DFT results

transition-state theory on optB88-vdW//r²SCAN+rVV10 predicts that the reaction pyrrole → NC4H4* + H* (by N-H scission, opening one of the surface's Si-N bonds) on a-Si₃N₄ with an areal density of 4.3 per nm² for NH₂ and 4.3 per nm² for NH (1.16 nm² supercell, gas pressure 10 Pa) (remark: r2SCAN+rVV10 missed its lab check on sticking probabilities; a lower path may exist; its edge-sharing tetrahedra may be unusually reactive; one patch of a glass that a learned potential made; the product can fall back, so it assumes a further step that takes 1 s; the slab has a lower form) has a log10(net TOF / s⁻¹) at 150 °C, without competing reactions of -7.2, a log10(net TOF / s⁻¹) at 250 °C, without competing reactions of -6.7, a log10(net TOF / s⁻¹) at 350 °C, without competing reactions of -7.7 and a log10(net TOF / s⁻¹) at 450 °C, without competing reactions of -8.4.
transition-state theory on HSE06-D3(BJ)//r²SCAN+rVV10 gives the reaction HfCl4 → HfCl3* + Cl* at a full inhibitor layer of aniline (bound by aniline → C6H6N* + H*; 1.4 per nm²) on dried a-SiO₂ with strained, exposed Si sites and 1.4 free OH/nm² (1.45 nm² supercell, gas pressure 10 Pa) (remark: not checked against measurements; an unconfirmed saddle; one patch of a glass that a learned potential made; the product can fall back, so it assumes a further step that takes 1 s; the slab has a lower form; with estimated vibrations) a log10(net TOF / s⁻¹) at 150 °C, without competing reactions of -7.7, a log10(net TOF / s⁻¹) at 250 °C, without competing reactions of -7.2 and a log10(net TOF / s⁻¹) at 350 °C, without competing reactions of -8.0.